Calculated properties

With HSE, we obtain for the (001) surface of K2MoO2S2 (C2/c) (4.1 Å film) a calculated band gap of 3.58 eV.
With HSE, we obtain for Ba3Au4(100) surface (Immm, no. 71) (d_slab = 10.9 Å) a calculated band gap of 0.00 eV.
With HSE, we obtain for the (010) surface of In3GaN2As2 (Cm) (5.7 Å film) a calculated band gap of 1.32 eV.
Calculations on Ca2NbN3(100) surface (C2/c, no. 15) (d_slab = 9.2 Å) with GGA-PBEsol yield a calculated band gap of 1.79 eV.
Calculations on Hf2NbTe6 (C2/m, no. 12) with HISS yield a calculated band gap of 0.00 eV.
Calculations on a two-dimensional structure of HfTaSe2Te2 (C2/m, no. 12) (2L) with HSE06+D3(BJ) yield a calculated band gap of 0.00 eV.
With HSE, we obtain for the (110) surface of TiTa4Mo5 (P4/mmm) (4.5 Å film) a calculated band gap of 0.00 eV.
With GGA-PBEsol, we obtain for the (010) surface of Ru3CuAl6 (Amm2) (4.3 Å film) a calculated band gap of 0.00 eV.
With M06-SX, we obtain for Ag2C2N2TeS (Pmn21) a calculated band gap of 3.00 eV.
Calculations on Mg5NiZn4 (P4/mmm, no. 123) with LDA yield a calculated band gap of 0.00 eV.
Calculations on Ba2SiTeS3 (Cc, no. 9) with LDA yield a calculated band gap of 2.51 eV.
With HSE, we obtain for L10 TaIr(110) surface (d_slab = 10.1 Å) a calculated band gap of 0.00 eV.
With HLE16, we obtain for Sn2ZnO3 (Pmn21) a calculated band gap of 1.81 eV.
With HSE, we obtain for Zr8Cu(100) surface (I4/mmm, no. 139) (d_slab = 9.5 Å) a calculated band gap of 0.00 eV.
With WC, we obtain for WRu6Al5(010) surface (Cmmm, no. 65) (d_slab = 6.3 Å) a calculated band gap of 0.00 eV.
Calculations on ordered NbMnNiAl0.5Ga0.5 (P-4m2, no. 115) with HSE12 yield a calculated band gap of 0.00 eV.
With HSE, we obtain for a two-dimensional structure of Ge2Si10H3 (Cl-terminated in place of the outermost H) a calculated band gap of 1.17 eV.
With HSE, we obtain for MgLa2Al(110) surface (Fm-3m, no. 225) (d_slab = 5.4 Å) a calculated band gap of 0.00 eV.
With r²SCAN, we obtain for Lu2Cu2In(101) surface (P4/mbm, no. 127) (d_slab = 9.8 Å) a calculated band gap of 0.00 eV.
With HISS+SOC, we obtain for Ti2Ta2C3 (P-1, no. 2) a calculated band gap of 0.00 eV.
With HSE, we obtain for W8Ru(110) surface (I4/mmm, no. 139) (d_slab = 13.3 Å) a calculated band gap of 0.00 eV.
Calculations on SrY2F8(001) surface (C2, no. 5) (d_slab = 5.1 Å) with LDA yield a calculated band gap of 6.59 eV.
Calculations on Al5P4Sb (C2/m) with r2SCAN-L yield a calculated band gap of 0.00 eV.
Calculations on K2VCl3F(010) surface (Immm, no. 71) (d_slab = 4.9 Å) with GGA-PBEsol (remark: not the ground state) yield a calculated band gap of 0.39 eV.